Calculated properties

Sr3Mg3Ga8 (C2/m)
functional: r2SCAN meta-GGA
average DOS within approximately ±0.4 eV of the Fermi level: 0.282 states/eV per atom

SrRuIrO6 (P312)
functional: HSE06 hybrid DFT
remark: doubtful
calculated bandgap energy: 1.50 eV

ordered CdSe0.5Te0.5 (Cm), bismuth atom occupying a selenium lattice site (site 4 of 4), 1 in 8
functional: r2SCAN meta-GGA
total spin magnetic moment of the cell: 1 Bohr magnetons
highest spin magnetic moment among all atomic sites: 0.302 Bohr magnetons

ordered Cd0.375Zn0.625Te (Pmm2), neutral missing tellurium atom (site 5 of 6), 32-atom cell, from the pure elements
functional: PET-OMat-S (machine-learned potential)
defect formation enthalpy ΔH_f: 2.44 eV

Mg4MnSTe4 (I-4)
functional: DFT (PBEsol)
atomic volume: 30.2 Å3/atom

ordered Ba0.2Ca0.8Te (C2/m), (100) facet, 13.1 Å film
functional: PBEsol+D3
calculated minimum direct band gap: 1.509 eV

ordered MoS0.5Te1.5 (Pmn21)
functional: rev-vdW-DF2
hole effective mass (harmonic mean over directions): 1.769 m₀

Sr5Ga2Bi (Fmmm), Al substituting for Ga, 1 in 8
functional: DFT (PBEsol)
substitution energy E_sub: 0.57 eV

RbCuTe3 (C2/c), (001) surface, 7.7 Å film
functional: HSE06 hybrid DFT
calculated minimum direct band gap: 0.802 eV

Al2NP (R3m), (11-20) facet, 6.9 Å film
functional: HSE06 hybrid DFT
IP: 5.75 eV

Ru2PtGa3 (P4/mmm), Mn substituting for Ru, 1 in 8
functional: r2SCAN meta-GGA
average DOS within approximately ±0.4 eV of the Fermi level: 0.327 states/eV per atom
spin polarization ratio near the Fermi energy: -12.99 %
total spin magnetic moment of the cell: 3.692 Bohr magnetons
highest spin magnetic moment among all atomic sites: 3.600 Bohr magnetons

ordered ScSe0.25S0.75 (Cmmm)
functional: r2SCAN meta-GGA
average DOS within approximately ±0.4 eV of the Fermi level: 0.481 states/eV per atom

Ca2IrRh3 (R-3m), neutral rhodium antisite on the iridium site, 24-atom cell, from the pure elements
functional: HSE06 hybrid DFT
remark: doubtful: it includes the strain energy of another functional's geometry
defect formation enthalpy ΔH_f: -0.03 eV

Ga2TaSbO8 (Cmmm), neutral missing oxygen atom (next to 2 Ga and 1 Ta), 24-atom cell, from the pure elements
functional: r2SCAN meta-GGA
defect formation enthalpy ΔH_f: 5.78 eV

CsAcSSe (R3m), neutral H interstitial, 28-atom cell
functional: r2SCAN meta-GGA
remark: doubtful
total spin magnetic moment of the cell: 1 Bohr magnetons

ThIrBi (F-43m), (110) facet, 9.6 Å film
functional: r2SCAN meta-GGA
specific surface energy: 1.05 J m⁻²